{"compound": "SnCrO4", "space_group": "No. 65", "method": "DFT (r2SCAN)", "calculated band gap in the presence of spin-orbit coupling [eV]": 0.00}
{"compound": "zinc-blende boron nitride", "system": "germanium diffusing interstitially, q = +2", "method": "DFT (r2SCAN)", "3D migration barrier [eV]": 4.93}
{"compound": "chalcopyrite SnBeP2", "system": "small hole polaron", "method": "DFT (r2SCAN)", "remark": "no self-trapped carrier was found", "self-trapping energy [eV]": 0.00}
{"compound": "NiCeGe2 (131) surface", "space_group": "No. 63", "system": "outermost layer Ni, subsurface Ge", "method": "DFT (r2SCAN)", "change in distance of the outermost Ni atoms from the slab midplane on relaxation [angstrom]": -0.61}
{"compound": "β-LiAsSe2", "system": "substitutional nitrogen on the selenium site (NSe), at (0.26, 0.29, 0.28) on Wyckoff site 4a, growth optimized to form this defect", "method": "r²SCAN with HSE06 band edges", "formation energy E_f of the defect with charge +1 for a Fermi level at the top of the valence band [eV]": 2.55, "formation energy E_f of the defect with charge 0 for a Fermi level at the top of the valence band [eV]": 2.71, "formation energy E_f of the defect with charge -1 for a Fermi level at the top of the valence band [eV]": 3.19}
{"compound": "beta-gallia", "system": "magnesium–magnesium complex (MgGa–MgGa)", "method": "PBE0", "ε(+/0) − Ev [eV]": 0.87, "ε(0/−) − Ev [eV]": 1.26, "ε(−/2−) − Ev [eV]": 1.53}
{"compound": "4H-SiC", "space_group": "P63mc", "system": "F on C's site next to a vacancy of C", "method": "hybrid DFT (HSE06)", "ε(0/−) − Ev [eV]": 2.20, "Ec − ε(0/−) [eV]": 0.94}
{"compound": "Sr2GaGeN", "space_group": "P21/m", "system": "La on Sr's site, site 2e at 0.2 0.25 0.97", "method": "hybrid DFT (HSE06)", "ε(+/0) − Ev [eV]": 0.47, "Ec − ε(+/0) [eV]": 0.02}
{"compound": "ZrY2CaO6", "space_group": "No. 146", "system": "zirconium vacancy defect (VZr)", "method": "hybrid DFT (HSE06)", "ε(4+/3+) − Ev [eV]": 0.80, "Ec − ε(4+/3+) [eV]": 5.43, "ε(3+/2+) − Ev [eV]": 1.06, "Ec − ε(3+/2+) [eV]": 5.17, "ε(0/2−) − Ev [eV]": 1.78, "Ec − ε(0/2−) [eV]": 4.45}
{"compound": "Cs2ReO3Cl3", "space_group": "Pnma", "system": "(001) surface, ending in CsOCl2 over Cs", "method": "r²SCAN+rVV10", "change in distance of the outermost Cl atoms from the slab midplane on relaxation [angstrom]": -0.13, "change in distance of the outermost O atoms from the slab midplane on relaxation [angstrom]": 0.14, "change in distance of the outermost Cs atoms from the slab midplane on relaxation [angstrom]": -0.06}
{"compound": "Cs3NaPt2(CN)8·3H2O (11-1) surface", "space_group": "No. 15", "system": "outermost layer H, subsurface N2H, from the bulk band edges", "method": "hybrid DFT (HSE06)", "conduction band minimum below the vacuum level [eV]": 3.61}
{"compound": "LiNbO3-type ZnGeO3", "space_group": "R3c", "system": "Sm on Zn's site, in the growth that favours it most", "method": "r²SCAN with HSE06 band edges", "midgap formation energy [eV]": -0.05}
{"compound": "RhMg5Y (100) surface", "space_group": "No. 63", "system": "outermost layer RhMg5Y, subsurface RhMg5Y", "method": "DFT (r2SCAN)", "WF [eV]": 3.57}
{"compound": "Li2CeP2", "space_group": "P-3m1", "system": "(10-11) surface, ending in Li over P, from the bulk band edges", "method": "hybrid DFT (HSE06)", "ionization potential [eV]": 4.63}
{"compound": "rhombohedral aluminum trifluoride (10-14) surface", "system": "outermost layer F, subsurface AlF", "method": "DFT (r2SCAN)", "change in distance of the outermost F atoms from the slab midplane on relaxation [angstrom]": 0.32}
{"compound": "cadmium tetraphosphide", "space_group": "No. 14", "system": "substitutional nitrogen on the phosphorus site (NP), Wyckoff site 4e at 0.26, 0.21, 0.75, growth conditions giving the lowest defect formation energy", "method": "r²SCAN with HSE06 band edges", "formation energy E_f of the defect with charge 0 for a Fermi level at the top of the valence band [eV]": 1.29, "formation energy E_f of the defect with charge -2 for a Fermi level at the top of the valence band [eV]": 3.74}
{"compound": "ErRh2Si2", "space_group": "I4/mmm", "system": "(101) surface, ending in Rh over Si and, on the other side, ending in Er over Rh", "method": "DFT (r2SCAN)", "average surface energy of the two slab faces [J/m^2]": 2.12, "average tensile surface stress (τ11 + τ22)/2 [N/m]": 0.9}
{"compound": "Rh2PtZnO6", "space_group": "No. 65", "system": "migration of the zinc vacancy, path: the easiest", "method": "r²SCAN on a learned potential's paths", "migration barrier Em [eV]": 0.74}
{"compound": "Sr2SeS (100) surface", "space_group": "No. 123", "system": "outermost layer a half-occupied layer of SrSe, subsurface SrS, from the bulk band edges", "method": "r²SCAN+rVV10", "conduction band minimum below the vacuum level [eV]": 2.35}
{"compound": "barium tetragermanate-type BaSi4O9", "space_group": "No. 150", "system": "substitutional arsenic on the silicon site (AsSi), site 1a: 0 0 0", "method": "r²SCAN with HSE06 band edges", "ε(+/−) − Ev [eV]": 3.85, "Ec − ε(+/−) [eV]": 2.60}
{"compound": "wurtzite-stannite HgCu2SiSe4", "system": "substitutional chromium on the copper site (CrCu), in the growth environment that most promotes this defect", "method": "r²SCAN with HSE06 band edges", "formation energy E_f of the defect with charge +1 for a Fermi level at the top of the valence band [eV]": 0.76, "formation energy E_f of the defect with charge 0 for a Fermi level at the top of the valence band [eV]": 1.56}
{"compound": "wolframite-type manganese(II) molybdate (001) surface", "space_group": "No. 13", "system": "outermost layer O, subsurface O", "method": "r²SCAN+U", "atom-projected moment m of the Mn atoms closest to the surface [Bohr magnetons]": 4.03}
{"compound": "Sr3(BO3)2", "space_group": "R-3c", "system": "(0001) surface, ending in BO3 over 3 Sr, from the bulk band edges", "method": "hybrid DFT (HSE06)", "conduction band minimum below the vacuum level [eV]": -0.42}
{"compound": "monoclinic zirconium oxide", "system": "carbon–silicon complex (CO–SiZr)", "method": "hybrid DFT (HSE06)", "remark": "the host may rearrange around C_O–Si_Zr(+6); C_O–Si_Zr(+6) may not be converged", "M_tot (q = +6) [Bohr magnetons]": 0}